rev-vdW-DF2//r2SCAN+rVV10 gives the reaction O-H* + O-Cu(acac)* → (O)2Cu* + Hacac (later ligand exchange; following O-H* + Cu(acac)2 → O-Cu(acac)* + Hacac; the grafted Cu is bonded to one O and one OH of the surface) on amorphous SiO2 with 4.1×10¹⁴ OH/cm² (1.45 nm² cell) (remark: r2SCAN+rVV10 missed its lab check on barriers; may be largely strain; one patch of a glass that a learned potential made) an activation energy E_a of 0.80 eV, a ΔE‡_rev (adsorbed products) of 0.03 eV and an overall energy barrier including desorption (largest rise from any state to a later one) of 1.69 eV.

HSE06-D3(BJ)//r2SCAN+rVV10 with a ωB97M-V cluster correction gives the etch step (*Si)3Si(OH) + H2O(g) → (*Si)2Si(OH)2 + *SiH (H2O breaking the Si-Si back bond) on Si(111), with one OH on each top Si atom (1.15 nm² cell) (remark: r2SCAN+rVV10 missed its lab check on barriers) an activation energy E_a with respect to the adsorbed reactant state of 1.98 eV, a TS energy relative to isolated reactants of 1.23 eV and a ΔE‡_rev of 1.76 eV.

RPBE//r2SCAN+rVV10 gives the reaction Cl* + H* → HCl(g) (recombinative desorption) at neighbouring atoms of two dimers in one row (Ge-Cl and Si-H) on hydrogen-passivated (2×1) reconstruction of the germanium (001) surface, outside the reaction site (2.56 nm² cell) (remark: r2SCAN+rVV10 missed its lab check on barriers; no saddle was found) an activation energy E_a of 2.03 eV.

HSE06-D3(BJ)//r2SCAN+rVV10 predicts that the ligand transfer F* + HI → I* + HF, which hands I to a top Al atom (originally bonded to 5 F) on five-coordinate site of α-AlF3(01-12) (1.92 nm² cell) (remark: r2SCAN+rVV10 missed its lab check on barriers; a lower path may exist; no saddle was found) has an energy barrier from the adsorbed state of 1.18 eV.

HSE06-D3(BJ)//r2SCAN+rVV10 predicts that the reaction Si2H6(g) → SiH3* + SiH3* (dissociative adsorption; SiH3 goes to the Ga atom and SiH3 to the As atom) at two top atoms that face each other across a trough (bare Ga and bare As) on bare GaAs(110) (1.35 nm² cell) (remark: r2SCAN+rVV10 missed its lab check on barriers) has an energy barrier measured from the adsorbed state of 1.54 eV, an E_TS relative to separated reactants of 0.71 eV, a backward reaction barrier of 1.35 eV and an overall reaction barrier, maximum energy rise from any state to a subsequent state of 1.54 eV.

r2SCAN+rVV10 predicts that the reaction O-Al(iBu)2* + H2O → O-Al(iBu)(OH)* + isobutane (co-reactant's ligand exchange; following O-H* + Al(iBu)3 → O-Al(iBu)2* + isobutane; the grafted Al is bonded to one O and one OH of the surface) on hydroxylated α-Al2O3(0001), with 15.3 bridging OH per nm² (1.37 nm² cell) (remark: this method missed its lab check on barriers) has a reaction barrier with respect to the adsorbed initial state of 0.79 eV, a TS energy relative to isolated reactants of 0.04 eV and a ΔE‡_rev (adsorbed products → TS) of 2.26 eV.

RPBE//r2SCAN+rVV10 gives the reaction Zn(CH3)2(g) → ZnCH3* + CH3* (dissociative adsorption; ZnCH3 goes to the P atom and CH3 to the In atom) at two bonded surface atoms (bare In and bare P) on clean InP(111)A-2×2 (1.80 nm² cell) (remark: r2SCAN+rVV10 missed its lab check on barriers) an energy barrier measured from the adsorbed state of 0.19 eV, an E_TS relative to separated reactants of 0.43 eV, a backward reaction barrier of 1.31 eV and an overall reaction barrier, maximum energy rise from any state to a subsequent state of 0.43 eV.

ωB97M-V//r2SCAN+rVV10 with a CCSD(T) cluster correction gives the etch step (*N)2(*NH)Si(NH2) + HBr(g) → (*N)2(*NH)SiBr + NH3(g) (HBr replacing NH2) on β-phase Si3N4(0001) with mixed surface termination, 6.0 NH2 plus 6.0 NH per nm² (1.50 nm² cell) (remark: r2SCAN+rVV10 missed its lab check on barriers; a higher saddle may lie on the way; the saddle covers only a later part of the step) an energy barrier from the adsorbed state of 1.95 eV.

rev-vdW-DF2//r2SCAN+rVV10 predicts that the reaction O-H* + Si3H8 → O-SiH2(SiH3)* + SiH4 (first ligand exchange) on (-111) surface of monoclinic HfO2, hydroxylated with 2.3 terminal and 2.3 bridging OH per nm² (1.31 nm² cell) (remark: r2SCAN+rVV10 missed its lab check on barriers) has a reaction barrier with respect to the adsorbed initial state of 0.90 eV, a TS energy relative to isolated reactants of 0.14 eV, a ΔE‡_rev (adsorbed products → TS) of 1.77 eV and an overall energy barrier including desorption (largest rise from any state to a subsequent one) of 0.90 eV.

ωB97M-V//r2SCAN+rVV10 predicts that the ligand transfer O* + SO2Cl2 → O-SO2Cl* + Cl*, which hands Cl to a top Sc atom (originally bonded to 5 O) on clean Sc2O3(111), bixbyite (D5_3) structure (1.67 nm² cell) (remark: not checked against measurements; the ligand ends on another atom) has an energy barrier from the adsorbed state of 0.82 eV, a transition state energy with respect to the separated reactants of -0.21 eV, a backward reaction barrier of 3.19 eV and an overall activation energy, taken as the largest climb from any state to a later one of 0.82 eV.

RPBE//r2SCAN+rVV10 predicts that the reaction O-H* + ZrCl4 → O-ZrCl3* + HCl (first ligand exchange) on hydroxylated bixbyite In2O3 (111) bearing 3.4 bridging OH/nm² (1.78 nm² cell) (remark: r2SCAN+rVV10 missed its lab check on barriers; no saddle was found) has a reaction barrier with respect to the adsorbed initial state of 1.60 eV.

ωB97M-V//r2SCAN+rVV10 gives the ligand transfer O* + SOBr2 → O-SOBr* + Br*, which hands Br to a top Zn atom (originally bonded to 3 O) on clean (10-10) facet of wurtzite-structure ZnO (1.34 nm² cell) (remark: not checked against measurements; a higher saddle may lie on the way; a lower path may exist; other bonds change too; the saddle covers only a later part of the step) a reaction barrier with respect to the path's starting point of 0.07 eV and a transition state energy with respect to the separated reactants of -3.33 eV.